{"formula": "In1 Nb3 Ta2", "sg": "#123", "xc": "r2SCAN meta-GGA", "colour CIELAB (L*)": 80, "colour CIELAB (a*)": 1, "colour CIELAB (b*)": 2, "colour CIELAB (C*)": 2}
{"formula": "Co1 Se5", "sg": "#10", "xc": "r2SCAN meta-GGA", "colour CIELAB (L*)": 77, "colour CIELAB (a*)": 1, "colour CIELAB (b*)": 0.00, "colour CIELAB (C*)": 1}
{"formula": "Sr2Rh4Sn3As", "sg": "P-4m2", "xc": "r2SCAN meta-GGA", "colour CIELAB (L*)": 78, "colour CIELAB (a*)": 2, "colour CIELAB (b*)": 9, "colour CIELAB (C*)": 9}
{"formula": "La1 Rh9 Sr2", "sg": "#166", "xc": "r2SCAN meta-GGA", "colour CIELAB (L*)": 85, "colour CIELAB (a*)": -1, "colour CIELAB (b*)": 4, "colour CIELAB (C*)": 4}
{"formula": "Ca2PtGe3", "sg": "P6/mmm", "xc": "r2SCAN meta-GGA", "colour CIELAB (L*)": 73, "colour CIELAB (a*)": -6, "colour CIELAB (b*)": 0.00, "colour CIELAB (C*)": 6}
{"formula": "Pd5Zn3", "sg": "Pbam", "xc": "r2SCAN meta-GGA", "colour CIELAB (L*)": 82, "colour CIELAB (a*)": 1, "colour CIELAB (b*)": 3, "colour CIELAB (C*)": 3}
{"formula": "Cu2 Ge4 Y3", "sg": "#12", "xc": "r2SCAN meta-GGA", "colour CIELAB (L*)": 75, "colour CIELAB (a*)": 0.00, "colour CIELAB (b*)": 5, "colour CIELAB (C*)": 5}
{"formula": "Bi1 O4 Pd2", "sg": "#2", "xc": "r2SCAN meta-GGA", "colour CIELAB (L*)": 64, "colour CIELAB (a*)": 0.00, "colour CIELAB (b*)": 3, "colour CIELAB (C*)": 3}
{"formula": "Hf3 Ni1", "sg": "#223", "xc": "r2SCAN meta-GGA", "colour CIELAB (L*)": 84, "colour CIELAB (a*)": 1, "colour CIELAB (b*)": 3, "colour CIELAB (C*)": 3}
{"formula": "Ir1 Si1 Zr2", "sg": "#11", "xc": "r2SCAN meta-GGA", "colour CIELAB (L*)": 76, "colour CIELAB (a*)": -1, "colour CIELAB (b*)": 7, "colour CIELAB (C*)": 7}
{"formula": "Mg3CuGa3Ge2", "sg": "P-62m", "xc": "r2SCAN meta-GGA", "colour CIELAB (L*)": 83, "colour CIELAB (a*)": 5, "colour CIELAB (b*)": -1, "colour CIELAB (C*)": 5}
{"formula": "BaPdPtSb2", "sg": "I4/mmm", "xc": "r²SCAN+rVV10", "colour CIELAB (L*)": 73, "colour CIELAB (a*)": -2, "colour CIELAB (b*)": 4, "colour CIELAB (C*)": 4}
{"formula": "LaZrGa3", "sg": "Cmcm", "xc": "r2SCAN meta-GGA", "colour CIELAB (L*)": 74, "colour CIELAB (a*)": 3, "colour CIELAB (b*)": 0.00, "colour CIELAB (C*)": 3}
{"formula": "C5 Ti5 V1", "sg": "#12", "xc": "r2SCAN meta-GGA", "colour CIELAB (L*)": 74, "colour CIELAB (a*)": 2, "colour CIELAB (b*)": 1, "colour CIELAB (C*)": 2}
{"formula": "Ag4 Au4 Ba3", "sg": "#71", "xc": "r2SCAN meta-GGA", "colour CIELAB (L*)": 77, "colour CIELAB (a*)": 0.00, "colour CIELAB (b*)": 10, "colour CIELAB (C*)": 10}
{"formula": "Au4 Mg7 Sr3", "sg": "#12", "xc": "r2SCAN meta-GGA", "colour CIELAB (L*)": 89, "colour CIELAB (a*)": -1, "colour CIELAB (b*)": 4, "colour CIELAB (C*)": 4}